DFT results

Formula	Case	Theory	Remark	Result
chlorine-on-oxygen substitutional defect in InGaZnO4 (amorphous, low density, 5.24 g/cm³)	at an O site originally bonded to Ga at 1.82 Å, In at 2.15 Å, In at 2.19 Å	HISS	a learned potential made the glass; not checked against measurements; one site in one model	reaction energy for filling the oxygen vacancy with ½Cl2 (charge state 0 → +1, Fermi level at the CBM, negative if favorable) -2.56 eV; reaction energy for filling the oxygen vacancy with ½Cl2 (charge state +2 → +1, Fermi level at the CBM, negative if favorable) -3.93 eV
N on O's site in amorphous In-Ga oxide (In:Ga = 1:2)	at an O site originally bonded to Ga at 1.89 Å, Ga at 2.10 Å, In at 2.21 Å, In at 2.24 Å	HISS	a learned potential made the glass; not checked against measurements, and a related check on crystals missed; one site in one model	reaction energy for filling the oxygen vacancy with ½N2 (charge state 0 → -1, Fermi level at the CBM, negative if favorable) -0.81 eV; reaction energy for filling the oxygen vacancy with ½N2 (charge state +2 → -1, Fermi level at the CBM, negative if favorable) -1.15 eV
F on O's site in amorphous In-Zn oxide (In:Zn = 1:1)	at an O site originally bonded to Zn at 1.96 Å, In at 2.09 Å, In at 2.14 Å, Zn at 2.22 Å	DD-PBE0	a learned potential made the glass; not checked against measurements; one site in one model	reaction energy for filling the oxygen vacancy with ½F2 (charge state 0 → +1, Fermi level at the CBM, negative if favorable) -4.55 eV; reaction energy for filling the oxygen vacancy with ½F2 (charge state +2 → +1, Fermi level at the CBM, negative if favorable) -4.36 eV
F on O's site in amorphous In-Ga-Zn oxide (In:Ga:Zn = 1:4:1)	at an O site originally bonded to Ga at 1.83 Å, Ga at 1.92 Å, Ga at 2.15 Å	HISS	a learned potential made the glass; not checked against measurements; one site in one model	reaction energy for filling the oxygen vacancy with ½F2 (charge state 0 → +1, Fermi level at the CBM, negative if favorable) -3.83 eV; reaction energy for filling the oxygen vacancy with ½F2 (charge state +2 → +1, Fermi level at the CBM, negative if favorable) -4.91 eV
substitutional Cl at the O site in a-InGaZnO with In:Ga:Zn = 5:1:3	at an O site originally bonded to Zn at 2.10 Å, In at 2.10 Å, In at 2.12 Å, In at 2.33 Å	DD-PBE0	a learned potential made the glass; not checked against measurements; one site in one model	reaction energy for filling the oxygen vacancy with ½Cl2 (charge state 0 → +1, Fermi level at the CBM, negative if favorable) -1.56 eV; reaction energy for filling the oxygen vacancy with ½Cl2 (charge state +2 → +1, Fermi level at the CBM, negative if favorable) -1.78 eV
substitutional F on the O site in amorphous In-Zn-O (In:Zn = 1:3)	at an O site originally bonded to Zn at 1.92 Å, Zn at 1.96 Å, Zn at 1.99 Å, Zn at 2.02 Å	DFT-HSE06	a learned potential made the glass; not checked against measurements; one site in one model; includes a lasting rearrangement of the glass	reaction energy for filling the oxygen vacancy with ½F2 (charge state 0 → +1, Fermi level at the CBM, negative if favorable) -4.84 eV; reaction energy for filling the oxygen vacancy with ½F2 (charge state +2 → +1, Fermi level at the CBM, negative if favorable) -4.12 eV
Cl on O's site in amorphous In2O3	at an O site originally bonded to In at 2.06 Å, In at 2.13 Å, In at 2.21 Å, In at 2.44 Å	DD-PBE0	a learned potential made the glass; not checked against measurements; one site in one model	reaction energy for filling the oxygen vacancy with ½Cl2 (charge state 0 → +1, Fermi level at the CBM, negative if favorable) -1.35 eV
substitutional F at the O site in a-InGaZnO with In:Ga:Zn = 1:1:4	at an O site originally bonded to Zn at 1.99 Å, Zn at 2.03 Å, Zn at 2.04 Å, Zn at 2.09 Å	HSE06 (relaxed in HSE06)	a learned potential made the glass; not checked against measurements; one site in one model	reaction energy for filling the oxygen vacancy with ½F2 (charge state 0 → +1, Fermi level at the CBM, negative if favorable) -4.65 eV; reaction energy for filling the oxygen vacancy with ½F2 (charge state +2 → +1, Fermi level at the CBM, negative if favorable) -4.98 eV
substitutional F at the O site in a-InGaZnO with In:Ga:Zn = 2:1:3	at an O site originally bonded to Zn at 1.94 Å, Zn at 1.97 Å, In at 2.12 Å, In at 2.27 Å	DD-PBE0	a learned potential made the glass; not checked against measurements; one site in one model	reaction energy for filling the oxygen vacancy with ½F2 (charge state 0 → +1, Fermi level at the CBM, negative if favorable) -3.89 eV; reaction energy for filling the oxygen vacancy with ½F2 (charge state +2 → +1, Fermi level at the CBM, negative if favorable) -4.25 eV
substitutional N on the O site in amorphous In-Zn-O (In:Zn = 2:1)	at an O site originally bonded to Zn at 2.09 Å, In at 2.15 Å, In at 2.17 Å, In at 2.21 Å	DFT-r2SCAN	a learned potential made the glass; not checked against measurements, and a related check on crystals missed; one site in one model; in a larger cell the conduction band may take its electrons	reaction energy for filling the oxygen vacancy with ½N2 (charge state +2 → -1, Fermi level at the CBM, negative if favorable) 1.76 eV
F on O's site in amorphous Ga-Zn oxide (Ga:Zn = 5:1)	at an O site originally bonded to Ga at 1.83 Å, Ga at 1.86 Å, Ga at 1.93 Å	HISS	a learned potential made the glass; not checked against measurements; one site in one model	reaction energy for filling the oxygen vacancy with ½F2 (charge state 0 → +1, Fermi level at the CBM, negative if favorable) -3.51 eV; reaction energy for filling the oxygen vacancy with ½F2 (charge state +2 → +1, Fermi level at the CBM, negative if favorable) -6.39 eV
substitutional Cl on the O site in amorphous Ga-Zn-O (Ga:Zn = 1:2)	at an O site originally bonded to Ga at 1.85 Å, Zn at 1.97 Å, Zn at 2.02 Å, Zn at 2.12 Å	DD-PBE0	a learned potential made the glass; not checked against measurements; one site in one model	reaction energy for filling the oxygen vacancy with ½Cl2 (charge state 0 → +1, Fermi level at the CBM, negative if favorable) -1.26 eV; reaction energy for filling the oxygen vacancy with ½Cl2 (charge state +2 → +1, Fermi level at the CBM, negative if favorable) -2.93 eV